DFT results

## CrMn₂NaO₆ [P6₃/mcm, No. 193]
r2SCAN+U results
mass density: 3.75 g/cm^3

## tavorite-type FeSO₅H
r2SCAN+U+rVV10 results
mass density: 3.26 g/cm^3
decomposition energy ΔE_d (compound minus competing phases): -17 meV/atom

## MoCuF₆ [P1̄, No. 2]
r2SCAN+U results
mass density: 4.40 g/cm^3
decomposition energy ΔE_d (compound minus competing phases): -25 meV/atom

## CdFeMo2O8 [I-4]
r2SCAN+U results
mass density: 5.74 g/cm^3

## Rh₂MnS₄ [Fd3̄m, No. 227]
r2SCAN+rVV10 results
mass density: 5.21 g/cm^3
cohesive energy (E_coh): 4.69 eV per atom

## Eu₄Se₃F₄ [Amm2, No. 38]
r2SCAN meta-GGA results
mass density: 6.71 g/cm^3
cohesive energy (E_coh): 4.89 eV per atom
Fermi-level density of states: 0.74 per eV per atom

## antifluorite Mg₂Si
r2SCAN meta-GGA results
mass density: 2.00 g/cm^3
cohesive energy (E_coh): 2.90 eV per atom
experiment: density 1.94 g/cm³ (fluorite, 293 K)

## NaSrVO4 [P3]
r2SCAN+U results
mass density: 3.76 g/cm^3
decomposition energy ΔE_d (compound minus competing phases): 31 meV/atom